Simulation summary

| Crystal | Symmetry | System | Functional | Remark | Result |
|---|---|---|---|---|---|
| rhombohedral CsRbK2ZnSb2 | R3m, No. 160 | - | DFT-PBEsol | without LO-TO splitting | highest Γ-point phonon frequency 282 cm^-1 |
| triclinic ordered TaAs1.25P0.75 | P1, No. 1 | - | DFT (r2SCAN) | - | crystallographic density Dx 9.571 g/cc; average nearest-neighbour interatomic distance 2.525 Å; lattice parameter along the a axis 4.896 Å; b-axis lattice constant 6.748 Å; c-axis length 6.918 Å; ⟨dNN⟩ for P 2.431 Å |
| orthorhombic LiCd2InSe2S2 | Fmm2, No. 42 | - | rMS-RPBEl | - | E_f -0.72 eV atom⁻¹ |
| tetragonal IrCuPt4 | I422, No. 97 | - | DFT (LDA) | doubtful: it includes the strain energy of another functional's geometry | E_f 0.32 eV atom⁻¹ |
| FeRh4Ge3 | P4/mmm | - | DFT-PBEsol | - | lowest Γ-point phonon frequency excluding acoustic modes (imaginary reported as negative) 44.44 cm^-1 |
| tetragonal Cu2InGaS4 | I-42m, No. 121 | - | r2SCAN+SOC | - | hole effective mass (harmonic mean over directions) 0.396 m0 |
| arsenopyrite-type iridium dinitride | - | +0.75% uniaxial strain along [100] | B3LYP+SOC | - | cell volume per atom 9.4 Å³ per atom |
| tetragonal Rb2MnCl5Br | I4mm, No. 107 | - | DFT-PBEsol | - | cell volume per atom 26.9 Å³ per atom |